Within PBEsol, Ge4Se3S in Cm is found to have a mean distance between the Ge site and its first-shell neighbors of 2.620 Å. orthorhombic Mo2RhNi intermetallic in Pmmm was studied in TM, where its calculated energy band gap equals 0.0 eV.